First-principles data

According to harmonic transition-state theory on r2SCAN+rVV10//rev-vdW-DF2, the reaction Zn(Me-amd)* → Zn* + Me-amd* on Ir(111) (Me-amd: N,N'-dimethylacetamidinate) (remark: the same calculation in rev-vdW-DF2 missed its lab check on barriers; no saddle was found on the path) has a log10 k_fwd (s⁻¹) at 200 °C of 13.0, a log10 k_fwd (s⁻¹) at 300 °C of 13.1, a log10 k_fwd (s⁻¹) at 400 °C of 13.1 and a log10 of the reverse rate constant in s⁻¹ at 300 °C, per site at unit coverages of 10.2.